DFT results

Calculations on Pb8SeS3Te4 in I4/mmm, No. 139 with DFT-LDA (remark: doubtful: it includes the strain energy of another functional's geometry) yield a mixing enthalpy with respect to P4/mmm Pb2SeTe and P4/mmm Pb2STe of -0.671 meV atom⁻¹.